Computed values

| compound | system | method | remark | ¹⁷O NMR quadrupolar coupling parameter C_Q [MHz] |
|---|---|---|---|---|
| a-InGaZnO4 at a low density of 4.75 g/cm³ | O atom (bonded to 2 In and 2 Zn at 1.92 to 2.46 Å), defect-free, melt-quenched sample 2 | LAK on r2SCAN geometries | such values missed their lab check; a learned potential made the glass | 3.40 |